Computed values

PBEsol run on alpha-cristobalite SiO2 (101) surface carrying 4.9 × 10¹⁴ single silanols/cm², band of the Si-O stretch of O bonded to Mg and Si (one mode per cell) at the reacting site after the step O-SiMe3* + MgCp2 → O-Mg(C5H5)* + Si(C5H5)Me3 (earlier: SiMe3(NMe2) binds at O-H and loses NMe2 as HNMe2), 1.6 nm² cell (remark: not checked against measurements; the product may have lower forms) finished: per-cell infrared absorption intensity for light polarized normal to the surface = 150 km/mol